BAs (110) (F-43m)/GaSe (0001) (P-6m2) stack by r2SCAN+rVV10 → work of separation 0.26 J/m^2, closest atomic contact across the interface 3.66 Å, interface dipole 0.04 eV
TiAlN2 (001) (P4/mmm) [rock salt (100)]/Mo (100) (Im-3m) stack by r2SCAN+rVV10 → work of separation 3.92 J/m^2, closest atomic contact across the interface 2.33 Å, contact potential difference -2.28 eV
I41/amd YSi2(001) on Pm-3m LaCd(100) by r2SCAN+rVV10 → work of separation 2.67 J/m^2, closest atomic contact across the interface 3.19 Å, contact potential difference 1.57 eV
GaS (0001) (P63/mmc)/CuInTe2 (001) (I-42d) stack by r2SCAN+rVV10 → work of separation 0.13 J/m^2, closest atomic contact across the interface 3.52 Å, interface dipole -0.03 eV
Rh2P (110) (Fm-3m)/ZrRu (110) (Pm-3m) stack by r2SCAN+rVV10 → work of separation 4.07 J/m^2, closest atomic contact across the interface 2.46 Å, contact potential difference 0.59 eV
TaSe3 (001) (P21/m)/InP (110) (F-43m) stack by r2SCAN+rVV10 (remark: this method failed a lab check: work of separation) → work of separation 0.41 J/m^2
I222 Ag2BaSnSe4(001) on P43212 ZnP2(001) by r2SCAN+rVV10 → work of separation 0.75 J/m^2, closest atomic contact across the interface 2.44 Å, interface dipole -0.07 eV
FeP2 (101) (Pnnm)/BaTiO3 (100) (Amm2) stack by r2SCAN+rVV10 → work of separation 1.85 J/m^2, closest atomic contact across the interface 1.69 Å, interface dipole 0.28 eV
Y (0001) on top of rock salt-structured KCl (001) by r2SCAN+rVV10 (remark: this method failed a lab check: a work of adhesion's change between two substrates) → work of separation 0.48 J/m^2, min(W_sep, 2γ_metal) 0.48 J/m^2, angle of contact 127 degrees
P63/mmc Hf(0001) on P63/mmc MnAs(10-11) by r2SCAN+rVV10 → work of separation 3.37 J/m^2, closest atomic contact across the interface 2.56 Å, contact potential difference -0.39 eV
CuZn (110) on top of Al-terminated 211 MAX-structured Nb2AlC (0001) by r2SCAN+rVV10 → work of separation 2.88 J/m^2, min(W_sep, 2γ_metal) 2.88 J/m^2, angle of contact 39 degrees, film–substrate separation 2.16 Å
K2HgO2 (001) (I4/mmm)/CdZnTe2 (001) (P-4m2) [zincblende (100)] stack by r2SCAN+rVV10 → work of separation 0.43 J/m^2, closest atomic contact across the interface 1.87 Å, interface dipole -2.03 eV
GeAsSe (001) (Pnna)/KHgF3 (100) (Pm-3m) stack by r2SCAN+rVV10 → work of separation 0.57 J/m^2, closest atomic contact across the interface 2.47 Å, interface dipole -0.72 eV
CaBr2 (010) (Pnnm)/CuInTe2 (001) (I-42d) stack by r2SCAN+rVV10 → work of separation 0.45 J/m^2, closest atomic contact across the interface 2.60 Å, interface dipole 0.21 eV
YSi2 (10-11) (P6/mmm)/ZrSi2 (010) (Cmcm) stack by r2SCAN+rVV10 → work of separation 2.24 J/m^2, closest atomic contact across the interface 2.34 Å, contact potential difference -0.16 eV
BaMoO4 (112) (I41/a)/TlBiS2 (0001) (R-3m) stack by r2SCAN+rVV10 → work of separation 0.30 J/m^2, closest atomic contact across the interface 2.74 Å, interface dipole -0.13 eV